Calculated properties

monoclinic HfO2, (V_{O}–Zr_{Hf}) defect complex, on the O site with 4 Hf neighbours at a mean 2.20 Å, net spin 0 μB at charge 0 and 1 μB at charge -1 | DD-r2SCAN (remark: such values missed their lab check) | vertical emission energy if radiative (electron capture at charge 0) 0.17 eV | vertical photoionization energy (electron release from charge -1) 1.81 eV
beta-Si3N4, Sb_{N} defect, on the N site with 3 Si neighbours at a mean 1.74 Å, net spin 0 μB at charge -2 and 1 μB at charge -3 | DD-r2SCAN (remark: it has rearranged away from the named sites; one charge is never the lowest (negative U); such values missed their lab check) | vertical emission energy if radiative (electron capture at charge -2) 0.09 eV | vertical photoionization energy (electron release from charge -3) 2.26 eV | vertical emission energy if radiative (hole capture at charge -3) 4.69 eV | vertical photoionization energy (hole release from charge -2) 6.86 eV
GaN (gallium nitride), (H_{i}–V_{Ga}) defect complex, net spin 2 μB at charge 0 and 1 μB at charge -1 | HSE06 hybrid DFT (remark: the spin is unsure; such energies were too low in their lab check) | vertical emission energy if radiative (electron capture at charge 0) 1.34 eV | vertical photoionization energy (electron release from charge -1) 2.41 eV | vertical emission energy if radiative (hole capture at charge -1) 0.81 eV | vertical photoionization energy (hole release from charge 0) 1.87 eV
Si, (Zn_{Si}–B_{Si}) defect complex, net spin 1 μB at charge 0 and 0 μB at charge -1 | HISS (remark: the spin is unsure; such values missed their lab check) | vertical emission energy if radiative (electron capture at charge 0) 0.89 eV | vertical photoionization energy (electron release from charge -1) 1.22 eV | vertical emission energy if radiative (hole capture at charge -1) 0.19 eV | vertical photoionization energy (hole release from charge 0) 0.53 eV